DFT results

A freestanding nanowire (growth direction [0001], diameter 1.33 nm) of hexagonal WC [P-6m2] (38 atoms per unit cell, composition W19C19) was studied in r2SCAN (remark: partly reconstructed from the ideal cut; magnetic here, unlike the bulk, perhaps spuriously; functionals differ widely on its moments), where its density of states at the Fermi level equals 0.367 states/(eV atom).
A substrate-free layer, 1.95 nm thick, parallel to the (001) plane of tetragonal WSi2 [I4/mmm] (15 atomic planes, both surfaces ending in Si 1.29 Å above the adjacent W plane as cut) was studied in PBEsol + non-self-consistent spin-orbit coupling on rescaled r2SCAN geometries, where its density of states at the Fermi level equals 0.252 states/(eV atom).
A freestanding nanowire (growth direction [100], diameter 1.29 nm) of cubic NiAl [Pm-3m] (32 atoms per unit cell, composition Al16Ni16) was studied in PBEsol on rescaled r2SCAN geometries, where its density of states at the Fermi level equals 0.493 states/(eV atom).
Within r2SCAN on PBEsol geometries, randomly distributed C interstitials in cubic RuAl [Pm-3m] (2.8 for every 100 atomic sites of the perfect crystal) is found to have a density of states at the Fermi level of 0.67 states/(eV atom).
Within LDA on PBEsol geometries, chemical (antisite) disorder in hexagonal NbSi2 [P6222] (long-range atomic order 0.76, ordered limit 1, random limit 0) is found to have a density of states at the Fermi level of 0.38 states/(eV atom) and an energy above the perfect crystal of 0.243 eV/atom.
Within r2SCAN on PBEsol geometries, Al lattice sites left vacant at random in cubic Al2Lu [Fd-3m] (c = 5.9/100 per lattice site, or 9% relative to Al sites only) is found to have a density of states at the Fermi level of 0.60 states/(eV atom).
Within RPBE on rescaled PBEsol geometries, a substrate-free layer, 0.52 nm thick, parallel to the (100) plane of cubic Co [Fm-3m] (number of atomic layers N = 3) is found to have a density of states at the Fermi level of 1.76 states/(eV atom).
Within r2SCAN on PBEsol geometries, randomly placed Pd atoms on Al sites in PdAl [P213] (6.2 per 100 lattice sites, or 12% of the Al sites) is found to have a density of states at the Fermi level of 0.34 states/(eV atom).